First-principles data

We ran LDA on rhombohedral AlInO3 (R32) and found that its lattice parameter a is 5.152 Å, its unit cell dimension c is 13.48 Å, its ρ_calc is 6.100 g/cm³ and its average nearest-neighbor distance is 1.957 Å.

When a sheet of WSeTe (+1.2% biaxial strain in its plane) is calculated with r2SCAN (remark: doubtful), the VBM depth below vacuum is 5.54 eV.

When Hf2ZrTiO8 (C222) (+3% biaxial strain in the (001) plane) is calculated with PBEsol, the calculated smallest valence-to-conduction band gap at the same k-point is 3.042 eV.

Experiment gives unstrained GaAs0.5Sb0.5 (alloy, F-43m) a band gap of 0.81 eV. We ran PBE0 on CuAu-ordered GaAs0.5Sb0.5 (under biaxial strain of +2.4% in the (001) plane, other dimensions fixed) (remark: doubtful: the run may have ended in a false, metastable or unconverged electronic or spin state) and found that its calculated bandgap energy is 0.38 eV.

When monoclinic Cu6S2HCl (C2) is calculated with PBE, the volume is 14.7 Å^3/atom.

When tetragonal CSi9 (I-4m2) is calculated with SevenNet-l3i5 (machine-learned potential), the formation enthalpy is 0.15 eV/atom.

We ran SevenNet-l3i5 (machine-learned potential) on monoclinic MoCrN2 (Cc) and found that its VRH shear modulus G is 149.3 GPa, its polycrystalline Young's modulus (Hill) is 386.4 GPa, its ν (Hill average) is 0.293, its polycrystalline longitudinal sound velocity is 8.028 km/s, its transverse sound velocity v_t of the polycrystalline aggregate is 4.340 km/s and its θ_D from elastic constants is 687.9 K.

We ran r2SCAN on ScInN2 (R-3m) (-1.5% uniaxial strain along [0001]) and found that its electron effective mass is 0.75 mₑ.